DFT results

| Crystal | Symmetry | Method | Result |
|---|---|---|---|
| RhSiTe | P2₁/c, no. 14 | r2SCAN+rVV10 | crystal density 7.50 g/cm^3; signed distance to the hull of all other phases (positive above) 11 meV atom⁻¹; energy of cohesion 4.94 eV atom⁻¹ |
| Nb₅WTe₄ | Cmmm, no. 65 | r2SCAN+rVV10 | calculated energy gap 0.0 eV |